{"compound": "a-In–Ga–Zn–O with cation ratio In:Ga:Zn = 2:3:1", "system": "O atom (bonded to 2 In and 2 Ga; 3.32 Å from the defect) at interstitial H (charge +1; as a hydroxyl; nearest metals Ga at 2.6 Å, In at 2.7 Å, In at 2.7 Å, Zn at 3.2 Å and Ga at 3.2 Å)", "method": "DFT (r2SCAN)", "remark": "such values missed their lab check; a learned potential made the glass; includes a lasting rearrangement of the glass", "nuclear quadrupole coupling constant C_Q of ¹⁷O [MHz]": 2.99, "electric field gradient asymmetry parameter": 0.88}
{"compound": "splitting of surface-bound CoH(PF3)4 into surface-bound Co(PF3)4 and H on the Co/Si-terminated (100) face of CoSi already carrying 2.6 PF3 adsorbates per square nanometer", "system": "lateral cell area: 1.56 nm²", "method": "harmonic transition-state theory on r2SCAN+rVV10//rev-vdW-DF2", "remark": "the same calculation in rev-vdW-DF2 missed its lab check on clean surfaces' barriers; the energy of spin polarization is rev-vdW-DF2's; the slab's lower magnetic state isn't used; may be too fast, as any rise to the separated fragments isn't counted", "log10 of the forward rate constant in s⁻¹ at 200 °C": 6.2, "log10 of the forward rate constant in s⁻¹ at 300 °C": 7.4, "log10 of the forward rate constant in s⁻¹ at 400 °C": 8.3}
{"compound": "wurtzite AlN", "space_group": "P63mc", "system": "Ta on Al's site, charge +1, spin 1/2, about Cs symmetry, nucleus: N with 3 Al at 1.89 to 1.90 Å and 1 Ta at 2.03 Å, 2.03 Å from the atom with the most spin", "method": "hybrid DFT (HSE06)", "¹⁴N principal hyperfine coupling constant (smallest in magnitude) [MHz]": 4.06, "nitrogen-14 hyperfine interaction tensor eigenvalue with the middle absolute value [MHz]": -4.07, "principal ¹⁴N hyperfine coupling constant of largest magnitude [MHz]": -4.28, "core-polarization contribution to the ¹⁴N isotropic hyperfine coupling constant [MHz]": -1.47}
{"compound": "reaction of Al(C2H5)(OH)2 with H2O to form Al(OH)3 and C2H6 in the gas phase", "method": "CCSD(T)//ωB97X-D3(BJ)", "298 K reaction enthalpy [kJ mol⁻¹]": -142.6}
{"compound": "PCl(NiPr2)⁻ formation by electron attachment to gas-phase PCl2(NiPr2) with loss of a neutral chlorine atom", "method": "r2SCAN-D4//ωB97X-D3(BJ)", "remark": "not checked against measurements", "thermochemical threshold at 0 K [eV]": 2.27}
{"compound": "monoclinic HfO2", "space_group": "P21/c", "system": "In on Hf's site next to interstitial Li, charge +1, spin 1/2, about C1 symmetry, nucleus: O with 3 Hf at 2.04 to 2.12 Å, 2.78 Å from the atom with the most spin", "method": "DD-PBE0 on HSE06 geometries", "isotropic ¹⁷O hyperfine constant A_iso [MHz]": -3.76, "¹⁷O dipolar hyperfine coupling T (A∥ = a_iso + 2T) [MHz]": -5.25, "eQV_zz/h at the ¹⁷O nucleus [MHz]": 0.67, "spin density integrated over the atom's Voronoi cell [electrons]": 0.029}
{"compound": "interstitial H near the pseudomorphic In0.5Ga0.5As/InP(001) interface", "system": "in InP, 3.4 Å from interface 1, +1 charge state attached to 1 P, -1 charge state attached to 1 In", "method": "hybrid DFT (HSE06)", "remark": "one site in one model; this method missed its lab check", "115In isotropic hyperfine interaction at the main spin-bearing atom, charge state 0 [MHz]": 3532.3}
{"compound": "oxygen interstitial near the heterointerface of an amorphous Al2O3 film on amorphous InGaZnO4", "system": "1.5 Å into the amorphous InGaZnO4 from interface 2, bonded to 1 In + 2 O at charge +2, bonded to 1 Al + 1 Ga + 1 In + 1 Zn at charge -2", "method": "TASK", "remark": "one site in one model; includes a wider rearrangement of the stack; not converged with the cell's size; its depth differs with its charge; the same calculation in HSE06 missed its lab check", "disproportionation energy U_eff for 2 D^q → D^(q+1) + D^(q−1), q = -1 [eV]": -0.18}